Within PBEsol, a neutral vacant In site in InGaAsSb [R3m, rhombohedral] (28-atom cell) (remark: doubtful) is found to have a net magnetic moment of the simulation cell (spin only) of 0.354 μB and a largest atomic spin magnetic moment of 0.021 μB.
Within LDA, Bi incorporated on the Sn sublattice in Hf2SnSiO8 [I-4m2, tetragonal] (1 in 4) is found to have a net magnetic moment of the simulation cell (spin only) of 1 μB and a largest atomic spin magnetic moment of 0.160 μB.
Within mBJ, Ti incorporated on the W sublattice in WMoSe2Te2 [P3m1, trigonal] (1 in 4) (remark: doubtful: the moment doesn't fit the electron count, so bands are partly filled on this k-mesh) is found to have a net magnetic moment of the simulation cell (spin only) of 0.994 μB and a largest atomic spin magnetic moment of 0.206 μB.
A neutral vacant Si site (site 1 of 2) in ordered Ge0.25Si0.75O2 [P-4, tetragonal] (24-atom cell) was studied in PBEsol, where its net magnetic moment of the simulation cell (spin only) equals 3.999 μB and its largest atomic spin magnetic moment equals 0.770 μB.
Within PBEsol, P incorporated on the S sublattice in NaCl-type BaS (1 in 16) (remark: doubtful) is found to have a net magnetic moment of the simulation cell (spin only) of 0.999 μB.
Within PBE, In incorporated on the Si sublattice (site 4 of 10) in GeSi5 [P3m1, trigonal] (2.5% In) (remark: doubtful: the moment doesn't fit the electron count, so bands are partly filled on this k-mesh) is found to have a net magnetic moment of the simulation cell (spin only) of 0.556 μB and a largest atomic spin magnetic moment of 0.037 μB.
Within HSE06, Hf substituting for Sc in Sc2O2S [P63/mmc] (1 in 12) (remark: doubtful) is found to have a net magnetic moment of the simulation cell (spin only) of 0.000 μB and a largest atomic spin magnetic moment of 0.000 μB.
Within PBE, C incorporated on the N sublattice (site 3 of 3) in InGa3Al2N6 [P-4m2, tetragonal] (16.7% C) (remark: doubtful) is found to have a net magnetic moment of the simulation cell (spin only) of 0.475 μB and a largest atomic spin magnetic moment of 0.137 μB.
Vanadium incorporated on the Sn sublattice (site 2 of 2) in ordered Sn0.5Si0.5O2 [P2, monoclinic] (1 in 6) was studied in PBE, where its net magnetic moment of the simulation cell (spin only) equals 0.927 μB and its largest atomic spin magnetic moment equals 0.682 μB.
Mg incorporated on the Al sublattice (4-fold site) in Al2NP [P3m1, trigonal] (under +1% of biaxial strain in the (0001) plane (on the ordered crystal's own axes), 1 in 18) was studied in LDA (remark: doubtful: the moment doesn't fit the electron count, so bands are partly filled on this k-mesh), where its net magnetic moment of the simulation cell (spin only) equals 0.515 μB and its largest atomic spin magnetic moment equals 0.091 μB.
Within LDA, a neutral interstitial Cu atom in ordered Ga0.2Al0.8P [Cm, monoclinic] (30-atom cell) (remark: doubtful) is found to have a net magnetic moment of the simulation cell (spin only) of 0.000 μB and a largest atomic spin magnetic moment of 0.000 μB.
Sn substituting for Al (site 1 of 3) in Al2O3 [R-3] (1 in 16) was studied in PBE, where its net magnetic moment of the simulation cell (spin only) equals 0.926 μB and its largest atomic spin magnetic moment equals 0.310 μB.